Calculated properties

r2SCAN+rVV10 gives the reaction Hf* + F* + SiCl4(g) → HfCl* + SiFCl3(g) at a top Hf atom (originally bonded to 6 F) on a-HfOF$_2$ (1.39 nm² surface cell) (remark: not checked against measurements; one site of one small amorphous model) a reaction energy of the ligand's uptake of -0.28 eV.

harmonic transition-state theory on RPBE//rev-vdW-DF2 gives the reaction Rh(acac)3* → Rh(CH3C(O)CHC(CH2)O)(acac)2* + H* on Rh(111) precovered with 15.9 Si per nm² (1.57 nm² cell, acac: acetylacetonate) a log10 of the reverse reaction rate per site in s⁻¹ at unit coverages and 300 °C of 7.7 and a log₁₀ of the surface reaction probability per collision from the gas phase at 300 °C of -30.4.

HISS + transition-state theory with a kT/h prefactor predicts that the •C≡Si3 defect near the Al$_2$O$_3$/4H-SiC(0001) interface (1.0 Å into the 4H-SiC from interface 2, the C face, (000-1), of 4H-SiC against Al2O3, total charge +1, reaction: among the atoms of C-H + H on an anion, a step that breaks C-H, O-Al and O-H and forms C-H, O-H and Al-O) (remark: one path at one site in one model; a more direct path may be much lower; not checked against measurements) has a log10 of the ZPE-corrected forward rate constant in s⁻¹ at 125 °C of -9.9, a log10 of the ZPE-corrected forward rate constant in s⁻¹ at 400 °C of -0.4, a decadic logarithm of the ZPVE-corrected rate constant of the reverse reaction in s⁻¹ at 125 °C of -3.3 and a decadic logarithm of the ZPVE-corrected rate constant of the reverse reaction in s⁻¹ at 400 °C of 3.6.

RPBE predicts that Ta at the Σ11 (113)[1-10] symmetric tilt grain boundary in bcc Mo (one solute atom per 0.99 nm²) (remark: the same calculation in r2SCAN missed its lab check) has a lowest segregation energy, referenced to a substitutional site in bulk Mo (negative values favour segregation) of -0.40 eV.